Mn3Rb2S4 (No. 72) by r2SCAN → elastic shear modulus 17 GPa, E-modulus 42 GPa
hexagonal beryllium nitride, temperature: 300 by Boltzmann equation in PET-OMat, on a structure that the potential relaxed and DFT didn't → proportion of lattice thermal conductivity due to interband phonon tunnelling at room temperature (Boltzmann transport, machine-learned interatomic potential) 4.00 %, 4-phonon scattering normalised by total scattering for heat-transporting modes at room temperature (phonon Boltzmann equation, MLFF) 5.0 %, Λ at κ_cum/κL = 0.5 (MLP-based phonon BTE, 300 K) 14.4 nm, lattice thermal conductivity along the a axis at room temperature from the Boltzmann transport equation with a machine learning interatomic potential 21.32 W/m-K, lattice thermal conductivity along the b axis at room temperature from the Boltzmann transport equation with a machine-learning potential 21.32 W/m-K, κL along c at room temperature (MLIP-BTE) 21.37 W/m-K
SrAlSi5O2N7 (P1) by r2SCAN → incompressibility 152 GPa
V3K2Te6 (No. 12) by r2SCAN+rVV10 → formation energy -0.7 eV per atom
Fe5B6 (No. 65) by r2SCAN → elastic shear modulus 163 GPa, E-modulus 397 GPa
Ga3Fe2Mn (No. 12), (010) surface by r2SCAN → electron work function 4.6 eV
ZrGeO4 (zirconium germanate) (No. 88) by r2SCAN → mean linear thermal expansion coefficient at room temperature within the full quasi-harmonic approximation (r2SCAN) 4.9 10⁻⁶/K, degree of cancellation of the positive thermal expansivity contribution by negative-γ phonon modes at room temperature (r2SCAN meta-GGA) 2 %, min. directional CLTE (r2SCAN, 300 K) 3.5 10⁻⁶/K, r2SCAN linear thermal expansion coefficient (LTEC) along the direction of maximum expansion at room temperature 7.4 10⁻⁶/K
SiSb (No. 187) by HSE06 → calculated minimum direct band gap 2.23 eV
K2RuO4 (Pnma) by HSE06 → calculated minimum direct band gap 2.63 eV
Ni4HfAs2 (No. 136), (221) surface, without spin polarization by r2SCAN → surface energy 1.5 J m⁻²
RhNiGe2 (No. 26) by r2SCAN → elastic shear modulus 69 GPa, E-modulus 182 GPa
WMnYNaO6 (No. 4) by r2SCAN → elastic shear modulus 61 GPa, E-modulus 159 GPa